Calculated properties

## KBa (Pm-3m)
PET-MAD-S 1.6 (machine-learned potential) results
enthalpy of mixing ΔH_mix with respect to pure Im-3m potassium and Im-3m barium: 131.7 meV atom⁻¹